First-principles data

Crystal & Symmetry & Case & Theory & Volume [Å³/atom] \\
\hline
In$_2$Al$_2$PAs$_3$ & No. 35 & - & DFT (r2SCAN) & 24.8 \\
Ni2AuIn4 & R-3m & - & DFT (PBEsol) & 19.3 \\
PbMg$_3$SeTe$_3$ & No. 25 & - & hybrid DFT (HSE06) & 35.0 \\
ZrAgGa & No. 194 & - & HISS+SOC & 18.3 \\
C2H6Se2 & P212121 & - & r2SCAN+D3(BJ) & 12.3 \\
Ta$_2$CrTe$_6$ & No. 12 & - & r2SCAN+rVV10 & 27.9 \\
Mg4HgSe5 & I4/mmm & - & DFT (r2SCAN) & 21.3 \\
V5CoSi2 & P-4m2 & - & DFT (r2SCAN) & 12.3 \\
Mg$_2$Cd$_3$Se$_3$Te$_2$ & No. 160 & -1.5% biaxial strain in the (10-10) plane & DFT (PBEsol) & 29.4 \\
1T-hafnium(IV) sulfide & No. 164 & - & r2SCAN+D3(BJ) & 22.2 \\
Cu2Ge2SSe3 & Cmmm & - & DFT (PBEsol) & 17.9 \\
ReNb2S3Se3 & P3m1 & - & rev-vdW-DF2 & 19.6 \\
Ge7Si5 & Pm & - & DFT (PBEsol) & 21.5 \\
Pd8Sn3 & C2/m & - & DFT (r2SCAN) & 16.2 \\
TaW$_2$Pb & No. 40 & - & DFT (PBEsol) & 17.5 \\
PdPt$_2$Si$_4$ & No. 166 & -0.8% biaxial strain in the (0001) plane & DFT (PBEsol) & 15.6 \\